## Q³ α-cristobalite SiO₂(101) surface (4.9 SiOH nm⁻²), band of the antisymmetric C-H stretch of CH3 bonded to N (the higher in wavenumber of 2 such; 2 modes per cell) at the reacting site after the step O-Mo(NMe2)3* → O-MoH(NMe2)2* + MeN=CH2 (earlier: Mo(NMe2)4 binds at O-H and loses NMe2 as HNMe2), computational cell 1.6 nm² in area
rev-vdW-DF2 results
remark: the product may have lower forms
mean length of the stretching bonds: 1.098 Å